DFT results

Task: estimate the r2SCAN result for CuIrCoBa (Cm).
Answer: mean distance from Co to its 6 nearest neighbours 2.470 Å

Task: estimate the r2SCAN result for CoInO4 (P21/c).
Answer: mean distance from Co to its 6 nearest neighbours 1.852 Å

Task: estimate the PBEsol result for Nb4Co3Ir5 (P2/m).
Answer: mean distance from Co to its 6 nearest neighbours 2.440 Å and mean distance from Ir to its 6 nearest neighbours 2.511 Å